{"compound": "C4H5AgN2", "space_group": "#14", "method": "r²SCAN+rVV10", "elastic constant C46 [GPa]": 5.2}
{"compound": "dinickel silicide", "space_group": "#189", "method": "DFT (r2SCAN)", "remark": "metallic, and in good metals electrons carry most of the heat", "electronic part of the thermal conductivity at 300 K derived from the electrical resistivity via the W–F law [W/m-K]": 54, "Pugh's ductility index (B/G)": 2.73, "longitudinal wave speed cL [km s⁻¹]": 6.55, "shear wave velocity [km s⁻¹]": 3.25, "average acoustic velocity [km s⁻¹]": 3.65, "Debye temperature (ΘD) [K]": 492, "κ_min [W/m-K]": 1.5}